DFT results

## CoFeNi2Pt4 in I4/mmm, no. 139
rVV10 results
D(E) averaged from about 0.4 eV below to about 0.4 eV above E_F: 1.177 states/eV per atom
spin polarization ratio near the Fermi energy: -50.38 %
largest single-site spin moment (m_max): 3.029 μ_B

## Ni3Rb2S4 in Fmmm, no. 69, (110) surface plane, 5.0 Å thick film
hybrid DFT (HSE06) results
remark: doubtful: it includes the strain energy of another functional's geometry
γ_surf: 0.8 J/m^2